First-principles data

compound & space group & case & theory & computed VBM–CBM gap [eV] \\
\hline
TaMo$_{15}$ & Pm$\bar{3}$m, cubic & +1.5% isotropic strain within the (001) plane & r²SCAN & 0.00 \\
YCuS2 & C2/m & on the lattice of YCuSe2 & mTASK & 2.65 \\
Zr$_{3}$SeTe$_{5}$ & P3m1, trigonal & - & rev-vdW-DF2 & 0.00 \\
HgAg$_{4}$ & Immm, orthorhombic & - & HSE12 & 0.00 \\
CaBi$_{2}$O$_{4}$ & Fd$\bar{3}$m, cubic & - & sX-LDA & 2.42 \\
SnTiSe3Te & Cm & - & rev-vdW-DF2 & 0.00 \\
Hf$_{2}$Sn$_{3}$Se$_{10}$ & C2/m, monoclinic & - & HSE06+D3(BJ) & 0.43 \\
Zr$_{4}$P$_{3}$O & Cmmm, orthorhombic & shear strain of +2.4% between the [001] and [010] directions & GGA-PBEsol & 0.00 \\